formula	space group	case	theory	remark	result
antifluorite Na₂S	-	substitutional Ce on the Na site	hybrid DFT (HSE06)	further charges may be stable	double donor level (2+/+) above E_v 2.86 eV; double donor level (2+/+) below E_c 0.67 eV
ScSbSe₃	P2₁/m, #11	substitutional Zr on the Sc site	r2SCAN+rVV10 with HSE06 band edges	-	donor level (+/0) above E_v 0.82 eV; donor level (+/0) below E_c 0.31 eV; acceptor level (0/-) above E_v 0.85 eV; acceptor level (0/-) below E_c 0.28 eV; double acceptor level (-/2-) above E_v 0.88 eV; double acceptor level (-/2-) below E_c 0.25 eV
Sn₆SiO₈	F4̄3m, #216	O vacancy, atomic position 16e: 0.9, 0.9, 0.9	r2SCAN with HSE06 band edges	further charges may be stable; The perfect crystal gains by a distortion that a defect or a carrier set off in another calculation, so it is probably unstable at 0 K, and these numbers are for the undistorted form	double donor level (2+/+) above E_v 0.68 eV; double donor level (2+/+) below E_c 1.52 eV; donor level (+/0) above E_v 0.79 eV; donor level (+/0) below E_c 1.41 eV; transition level (0/2-) above E_v 1.94 eV; transition level (0/2-) below E_c 0.27 eV
KTbS2	R-3m	F on S's site	r2SCAN+rVV10 with HSE06 band edges	4f levels left out	donor level (+/0) above E_v 3.13 eV; donor level (+/0) below E_c 0.06 eV
monoclinic ZrO₂	P2₁/c, #14	F-C pair (F_O–C_O)	PBE0	-	transition level (5+/-) above E_v 3.15 eV
zircon-type YAsO4	I41/amd	As vacancy	r2SCAN with HSE06 band edges	further charges may be stable	donor level (+/0) above E_v 3.06 eV; donor level (+/0) below E_c 3.06 eV; acceptor level (0/-) above E_v 3.39 eV; acceptor level (0/-) below E_c 2.72 eV; transition level (-/3-) above E_v 3.98 eV; transition level (-/3-) below E_c 2.14 eV
cubic ZnIn2S4	Fd-3m	In vacancy	r2SCAN with HSE06 band edges	further charges may be stable	transition level (-/3-) above E_v 1.54 eV; transition level (-/3-) below E_c 0.82 eV
ordered ZnTe₀.₅Se₀.₅	Cm, #8	substitutional Al on the Zn site, Wyckoff position 2a (0, 0, 0)	hybrid DFT (HSE06)	-	donor level (+/0) above E_v 2.09 eV; donor level (+/0) below E_c 0.02 eV
Ag2CdGeS4	Pmn21	Pm on Cd's site	r2SCAN with HSE06 band edges	further charges may be stable; 4f levels left out	donor level (+/0) above E_v 1.73 eV; donor level (+/0) below E_c 0.03 eV
ZnInGaO₄	R3m, #160	substitutional Rh on the Zn site	hybrid DFT (HSE06)	further charges may be stable	triple donor level (3+/2+) above E_v 0.56 eV; triple donor level (3+/2+) below E_c 2.47 eV; double donor level (2+/+) above E_v 1.13 eV; double donor level (2+/+) below E_c 1.90 eV; donor level (+/0) above E_v 2.83 eV; donor level (+/0) below E_c 0.20 eV
Zn₃O(SO₄)₂	P2₁/m, #11	interstitial Zn	hybrid DFT (HSE06)	further charges may be stable	transition level (2+/0) above E_v 3.61 eV; transition level (2+/0) below E_c 2.00 eV
SrTeO₄	Pbcn, #60	substitutional Cl on the O site, crystallographic site 8d, x/a = 0.21, y/b = 0.33, z/c = 0.13	hybrid DFT (HSE06)	-	transition level (+/-) above E_v 2.81 eV; transition level (+/-) below E_c 1.51 eV